AgCrSe2 [R3m], (11-20) surface, 7.5 Å film by DFT-PBE -> magnetization M 0.8 Bohr magnetons per atom
(11-20) TaAl surface [R-3m, rhombohedral], 4.4 Å slab by PET-OMat-S (machine-learned potential) -> E_surf 1.7 J m⁻²
WMo₂S₆ [Cm, monoclinic] by PBE+D3(BJ) -> mean layer spacing 6.000 Å
1T-germanium diiodide, sheet, layer count 1 by rev-vdW-DF2 -> VBM depth below vacuum 6.0 eV
(001) B1 lead selenide surface, 9.2 Å slab by DFT-PBEsol -> CBM depth below vacuum 3.8 eV; vs experiment: PbSe (Fm-3m): electron affinity 4.2 eV
L12 Au3Ni [Pm-3m], (111) surface, 9.2 Å film by DFT-PBEsol -> work function 5.4 eV
(10-10) ScInN₂ surface [R-3m, rhombohedral], 4.7 Å slab by PET-OMat-S (machine-learned potential) -> E_surf 2.1 J m⁻²
tungsten disulfide (WS₂), S(W)⁰ in a sheet, 36-atom supercell by DFT-HSE06 -> VBM depth below vacuum 5.6 eV